Q: What does LDA give for Zr₃S₄Se₂ (#12) (remark: doubtful: the gap is so narrow that the bands may be inverted)?
A: The me* is 0.45 m0.